Calculated properties

## InGa3AlP5 [R3m], +2.25% (0001) biaxial strain, out-of-plane dimension fixed
GFN1-xTB (tight binding) results
strain energy Es: 11.42 meV per atom
average in-plane normal stress (+ tensile, − compressive): 3.380 GPa